DFT results

According to harmonic transition-state theory on r2SCAN+rVV10//rev-vdW-DF2, the reaction SiH2F* → SiHF* + H* on Si-terminated Mo5Si3(110) (remark: the same calculation in rev-vdW-DF2 missed its lab check on barriers; the barrier may be too low, as DFT didn't follow the whole path) has a log10(k_f/s⁻¹) at 200 °C of 6.6, a log10(k_f/s⁻¹) at 300 °C of 7.7, a log10(k_f/s⁻¹) at 400 °C of 8.5 and a 300 °C reverse rate constant per site at unit coverages, log10(k/s⁻¹) of 7.1.
At the PBEsol with a finer k-mesh on r2SCAN+rVV10 geometries level, a shorted capacitor of polar (Pca21) Hf0.5Zr0.5O2 (001) between W(110) electrodes (8 cation planes thick, ordered alloy, bcc W strained to fit the film, abrupt single-domain model, polarization counted from cubic fluorite, with 1/2 H added for each outermost cation at its top interface, polarized away from the top interface) (remark: not checked against measurements; includes any change in the interface's reconstruction) shows an energy change from the stoichiometric interface (relative to H2 at 0 K, uncorrected) of -0.49 eV per H added.
According to HSE06 ΔSCF on r2SCAN+rVV10 geometries, an N atom (in C9H24HfN3; bonded to 2 C and Hf) of the adsorbed product of the step Hf(NEtMe)4 → Hf(NEtMe)3* + NEtMe* on pristine (-111) facet of m-HfO2 (at a coverage of 0.76/nm²) (remark: not checked against measurements; the product may have lower forms) has a ΔBE(N 1s) relative to N bonded to 2 C and 1 Hf in Hf(NEtMe)4(g) of 0.11 eV.
According to r2SCAN+rVV10, a short-circuited WSi2(110)/wurtzite AlN(0001)/WSi2(110) capacitor (8 cation planes thick, tetragonal WSi2 strained to fit the film, abrupt single-domain model, planes counted from the interface that the polarization points away from) (remark: not checked against measurements; an electrode reconstructed) has a polar cation–anion off-centring along the film normal in cation layer 1 of 0.57 Å, a polar cation–anion off-centring along the film normal in cation layer 2 of 0.59 Å, a polar cation–anion off-centring along the film normal in cation layer 3 of 0.59 Å, a polar cation–anion off-centring along the film normal in cation layer 4 of 0.59 Å, a polar cation–anion off-centring along the film normal in cation layer 5 of 0.59 Å and a polar cation–anion off-centring along the film normal in cation layer 6 of 0.59 Å.